With SCAN+rVV10, we obtain for vanadium replacing Ti (site 2 of 2) in Ru₂TaTi (space group Cmmm, #65) (on 1 of 6 sublattice sites) (remark: doubtful: it includes the strain energy of another functional's geometry) a ΔE_sub of 1.37 eV. Calculations on Rh_Sr in tetragonal strontium titanate (space group I4/mcm, #140) (on 1 of 8 sublattice sites) with PBEsol yield a ΔE_sub of 9.31 eV. With vdW-DF-cx, we obtain for Te_As (site 1 of 4) in Al₄CdAs₄Se (space group R3m, #160) (on 1 of 16 sublattice sites) (remark: doubtful: it includes the strain energy of another functional's geometry) a ΔE_sub of 0.92 eV. Calculations on Ni_Pt in Pt₂Co (space group I4/mmm, #139) (on 1 of 18 sublattice sites) with r²SCAN yield a ΔE_sub of 0.19 eV. Calculations on Cd substituting for In in Ca3Pt8In (space group R3m) (1 in 4) with PET-OMAD-S (machine-learned potential) yield a ΔE_sub of 0.23 eV. Calculations on Fe substituting for V in V3Te (space group Pm-3n) (1 in 24) with SevenNet-0 (machine-learned potential) yield a ΔE_sub of 0.21 eV. With HSE06, we obtain for Te_Sb (site 5 of 5) in In₇P₂Sb₅ (space group P1, #1) (on 1 of 10 sublattice sites) (remark: doubtful: it includes the strain energy of another functional's geometry) a ΔE_sub of 0.20 eV. With PET-OMat-S (machine-learned potential), we obtain for Pt_Zn in zinc silicate-II (on 1 of 8 sublattice sites) a ΔE_sub of 5.32 eV.